DFT results

According to r²SCAN+rVV10, a surface Mo atom (bonded to 10 Mo, and to Cl and W of the adsorbate; level with the adsorbate-free surface's top heavy atom; one of 2 alike) beside intact adsorbed WCl5 on bare Mo(110) (coverage 0.89 per nm²) (remark: at best metastable, as a reacted form is lower) has a smallest bond length d(Mo–Mo) of 2.65 Å, a length of the longest molybdenum–molybdenum bond of 3.19 Å, a d(Mo–Cl_ads) of 2.52 Å and a d(Mo–W_ads) of 2.59 Å.